We ran GGA-PBEsol on an isolated Ag adatom at the A step of stepped Zr(0001) (square microfacet) and found that its first-neighbour Zr distance at the step foot is 2.85 Å and its absolute Hirshfeld spin moment at the foot of the step is 0.00 μB.